DFT results

PBEsol predicts that TlSnF₃ [Pm3̄m, No. 221] has a volume of 19.9 Å³ per atom. LDA predicts that SrCa₂F₆ [I4/mmm, No. 139] has a lowest optical phonon at the zone centre (negative if imaginary) of 116.4 cm⁻¹. PBEsol gives titanium orthosilicate [P2/c, No. 13] (under 8 GPa) a lattice constant a of 5.088 Å, a lattice constant b of 5.134 Å, a lattice constant c of 5.037 Å, a density of 4.050 g/cm³ and a mean distance to the nearest neighbour of 1.792 Å. PBE predicts that Ba₂SrZrTi₂O₉ [Cmmm, No. 65] has an electron effective mass of 0.65 electron masses. PBEsol gives B₄N₃P [Pmm2, No. 25] ([010] axis strained uniaxially by +1.2%) a density of states within about 0.2 eV of the Fermi level of 0.008 states/eV per atom, an energy relative to the unstrained cell of 1.947 meV/atom and a uniaxial stress, positive in tension of 7.348 GPa. LAK predicts that cubic tungsten trioxide (remark: doubtful: it includes the strain energy of another functional's geometry) has an energy relative to the P21/c structure of 39.00 meV/atom. MACE-MPA-0 (machine-learned potential) predicts that Sc₄Al₃N₇ [R3̄m, No. 166] (R3̄m ordering, 43% unlike pairs) has a volume of 10.2 Å³ per atom. PBE gives Ga7AlAs8 [Cm] (+1% biaxial strain in the (100) plane) a volume of 24.3 Å³ per atom.